Computed values

With r²SCAN+rVV10, we obtain for monoclinic HgBiSe$_2$Br (C2/m) a formation enthalpy of -0.44 eV atom⁻¹.